DFT results

compound & symmetry & case & theory & remark & energy relative to its best terrace site [eV] \\
\hline
ruthenium metal & P6_3/mmc & C adatom on the (0001) surface, hcp-hollow adsorption of C at the close-packed B ledge (triangular riser), binding to 1 Ru at its foot and 2 in the terrace, line density 1/(8.1 Å), unreconstructed (01-19) vicinal face, terraces of mean width 10.5 Å bounded alternately by A and B ledges & r2SCAN+rVV10 on rescaled PBEsol geometries & not checked against measurements & 0.33 \\
copper & Fm-3m & H adatom on the (111) surface, unreconstructed vicinal (557), A-type steps, 12.4 Å terraces, one H per 7.6 Å of step, H in an hcp site at the step, bound to 2 terrace and 1 step-foot Cu atoms & r2SCAN+rVV10 on rescaled PBEsol geometries & not checked against measurements & 0.06 \\